Computed values

crystal	system	functional	remark	result
SiF3I on the Si-terminated (111) surface of CoSi2	-	r2SCAN+rVV10//rev-vdW-DF2	the same calculation in rev-vdW-DF2 missed its lab check	adsorption energy ΔE_ads (exothermic negative) -0.36 eV; E_form using HF, SiH4, HI and H2 gases as references -5.09 eV
clean (100) surface of TiN	reaction RuO4 → RuO3* + O* at a full inhibitor layer of butanethiol (bound by BuSH → C4H9S* + ½ H2; 5.6 per nm²), less one molecule per cell,, 1.78 nm² slab cell, gas phase at 10 Pa	transition-state theory on optB88-vdW//r2SCAN+rVV10	not checked against measurements; from a constrained structure, not a true saddle; its electronic state is in doubt; the inhibitors move aside, over an unknown barrier; the reference layer relaxed to a lower form; the top may be a constrained point on the way into the layer; with estimated vibrations	log10 kr (reverse reaction, kr in s⁻¹) at 250 °C -28.1; log10 of the reactive sticking coefficient at 250 °C -1.3